Calculated properties

Formula	Space group	Method	Atomic volume [Å³ per atom]
vanadium titanium nitride VTiN2	P-3m1, no. 164	PBEsol	9.1